Simulation summary

[GGA-PBEsol] HgGeN₂ (P3m1, trigonal) (remark: doubtful): average Ge nearest-neighbor distance = 1.759 Å